DFT results

Formula, Space group, Method, Formation energy [eV/atom]
AuCuSn₂, P3m1, SevenNet-0 (machine-learned potential), -0.12